HSE06 ΔSCF on r2SCAN+rVV10 geometries run on (0001)-oriented β-Si3N4 with surface concentrations of 6.0 × 10¹⁴ NH2/cm² and 6.0 × 10¹⁴ NH/cm², N atom (in C7H13N2Zr; bonded to 2 C and Zr; accepting an H bond from N) of the adsorbed product of the step N-Zr(C5H5)(NMe2)2* + NH3 → N-Zr(C5H5)(NH2)(NMe2)* + HNMe2 (earlier: ZrCp(NMe2)3 binds at N-H and loses NMe2 as HNMe2), surface coverage 0.67 nm⁻² (remark: its lab check passed, but had no case like this; the product may have lower forms) finished: binding energy Eb of the nitrogen 1s level with respect to the vacuum level of the surface without adsorbates (calibrated to one measured line) = 401.77 eV, N 1s core-level shift with respect to the substrate line = 1.33 eV
r2SCAN+rVV10 run on amorphous SiO2 slab bearing 4.1 OH per square nanometer of surface, band of the bend of OH bonded to Si (mixed with the Si-O stretch of OH bonded to Si; motion of the slab's own bonds; the higher in wavenumber of 2 such; 2 modes per cell) at the reacting site before the step O-H* + O-SiCl3* → (O)2SiCl2* + HCl (earlier: SiCl4 binds at O-H and loses Cl as HCl), A_cell = 1.5 nm² (remark: such values missed their lab check in r2SCAN+rVV10; one small patch, and a learned potential made the glass) finished: lowest harmonic frequency in the band = 1035 cm⁻¹, highest harmonic normal-mode frequency within the band = 1065 cm⁻¹
r2SCAN+rVV10 run on surface-fluorinated α-Al2O3(0001), 15.3 F nm⁻², ligand transfer F* + Hacac → acac* + HF, which hands acac to a top Al atom (originally bonded to 3 O and 3 F), A = 1.37 nm² per surface cell (remark: not checked against measurements; a surface atom is also pulled from its site; the product has a lower form) finished: energy change of reaction, separated reactants to products after desorption = 2.54 eV, desorption energy (E_des) of the gas-phase product = 0.98 eV
r2SCAN with semicore states run on amorphous InGaZnO4 (cooled at 270 K/ps), O atom (bonded to 1 In, 1 Ga and 1 Zn at 1.91 to 2.08 Å), defect-free, quenched sample 5 (remark: such values missed their lab check; a learned potential made the glass) finished: C_Q (e²qQ/h) of ¹⁷O = -3.54 MHz
RPBE//rev-vdW-DF2 run on the reaction W(OH)* → W* + OH* on Si-terminated tetragonal WSi2(112) finished: activation energy from the adsorbed reactant = 1.95 eV
ωB97M-V without VV10//ωB97X-D3(BJ) run on gaseous ZrF3Cl, name: chlorotrifluorozirconium (remark: not checked against measurements) finished: orientationally averaged static electronic polarizability = 7.44 Å^3
HSE06 on r2SCAN geometries run on amorphous In-Ga-Zn-O (In:Ga:Zn = 1:3:2), O atom (bonded to 1 In and 2 Ga; 3.45 Å from the defect) at an O vacancy (charge 0; the missing O was bonded to 1 In, 1 Ga and 1 Zn; nearest metals Ga at 1.4 Å, Zn at 1.6 Å, In at 2.4 Å, Ga at 3.1 Å and In at 3.4 Å) (remark: such values missed their lab check; a learned potential made the glass) finished: C_Q (e²qQ/h) of ¹⁷O = -5.20 MHz
PBEsol ΔSCF on r2SCAN+rVV10 geometries run on H-covered Ru(0001) (θ = 1 ML, fcc sites), surface Ru atom (bonded to 2 H and 9 Ru, and to O of the adsorbate; level with the adsorbate-free surface's top heavy atom; one of 2 alike) beside intact adsorbed O3, surface coverage 0.99 nm⁻² (remark: at best metastable, as a reacted form is lower; a bond of the surface opens) finished: Ru 3d5/2 core-level binding energy relative to EF (calibrated against one experimental peak) = 279.84 eV, Ru 3d5/2 core-level shift with respect to the substrate line = -0.15 eV